{"compound": "WRh3 intermetallic", "space_group": "I4/mmm", "method": "hybrid DFT (HSE06)", "vt (polycrystal) [km/s]": 3.419, "θD^el [K]": 471.6}
{"compound": "Rb2Cs2TeSe", "space_group": "Aem2", "method": "MACE-MPA-0+D3(BJ) (machine-learned potential)", "vt (polycrystal) [km/s]": 1.350, "θD^el [K]": 123.0}
{"compound": "Mn2Fe2PtNi3 intermetallic", "space_group": "I4mm", "method": "DFT (PBEsol)", "vt (polycrystal) [km/s]": 3.227, "θD^el [K]": 475.6}
{"compound": "PtCoNi intermetallic", "space_group": "P3m1", "method": "DFT (r2SCAN)", "vt (polycrystal) [km/s]": 2.264, "θD^el [K]": 326.4}